Computed values

Al₂O₃, knocked-on oxygen atom, corundum, CN = 4 (Al), 190 atoms, 0 K, one run with E_PKA = 32.6 eV, direction [1 -0.64 -0.36 -0.5], 54° off a PKA-to-ligand vector, impact parameter b = 0.7 Å to O 2.6 Å ahead by HSE06 on r2SCAN geometries (remark: not checked against measurements) -> potential energy over the perfect crystal's (at the trajectory's highest frame) 25.82 eV
α-cristobalite SiO₂(101) with a single-silanol surface concentration of 4.9 × 10¹⁴ cm⁻², reaction O-H* + GeCl4 → O-GeCl3* + HCl (first ligand exchange), slab area 1.63 nm² per cell by transition-state theory on RPBE//r2SCAN+rVV10 (remark: r2SCAN+rVV10 missed its lab check on barriers; a higher saddle may lie on the way) -> log10 of the rate of crossing the barrier in s⁻¹ (from the gas at 1 Torr, per free site, 100 °C) -18.1, log10 of the rate of crossing the barrier in s⁻¹ (from the gas at 1 Torr, per free site, 200 °C) -14.1, log10 of the rate of crossing the barrier in s⁻¹ (from the gas at 1 Torr, per free site, 300 °C) -11.5, log10 of the rate of crossing the barrier in s⁻¹ (from the gas at 1 Torr, per free site, 400 °C) -9.7